First-principles data

formula; symmetry; system; functional; remark; result
amorphous SiO2 surface bearing 4.1 OH groups per nm²; -; "reaction [C5H13O2Si]* + Mo(cht)(CO)3 → [C5H13O2Si]Mo(cht)(CO)2* + CO (Mo(cht)(CO)3 = tricarbonyl(cycloheptatriene)molybdenum) at a full inhibitor layer of trimethoxy(propyl)silane (bound by Si(nPr)(OMe)3 + H* → SiC5H13O2* + CH4O; 2.8 per nm²), less one molecule per cell,, 1.45 nm² surface unit cell"; ωB97M-V//r2SCAN+rVV10; "not checked against measurements; one patch of a glass that a learned potential made; the slab has a lower form"; "adsorbed-product state energy with respect to the isolated reactants 0.32 eV; ΔE, separated reactants → separated products 0.44 eV"
diamond cubic Si; Fd-3m, no. 227; As_Si-Zn_Si, charge 0, spin 1/2, about Cs symmetry, nucleus: Si with 3 Si at 2.33 to 2.36 Å and 1 Zn at 2.41 Å, with the most spin, mean of 2 alike; HSE06 hybrid DFT; the isotropic part lacks core polarization; "weakest principal silicon-29 hyperfine coupling -45.8 MHz; ²⁹Si principal hyperfine coupling constant (intermediate in magnitude) -47.1 MHz; largest-magnitude principal value of the ²⁹Si hyperfine tensor -118 MHz"
formation of H2 and GeH3(OH) from H2O and GeH4 in aqueous solution; -; purely implicit solvation in pure water, undissociated molecules at 1 M; LC-ωPBE-D3(BJ)/SMD//B3LYP-D4; checked against only a few measurements; free energy of reaction ΔGr (T = 25 °C) 5.3 kJ/mol
dangling bond on an N atom bonded to two Si, near Si3N4/polar-GaN interfaces; -; 5.5 Å into the amorphous Si3N4 from interface 1, the Ga face, (0001), of GaN against Si3N4, total charge 0, reaction: N• + H2 → N-H + H; r2SCAN+rVV10; "one path at one site in one model; the released atom ends up bonded, not free; not checked against measurements"; "ETS relative to neutral DB + H2(g) 1.01 eV; relative energy of the final state (zero: separated neutral dangling bond and H2 gas molecule) -0.06 eV; reaction energy for infinitely separated reactants and products -0.02 eV"